Calculated properties

DFT (PBEsol) gives Ba2TiSnO6 (Fm-3m) a volume per atom of 13 Å3/atom.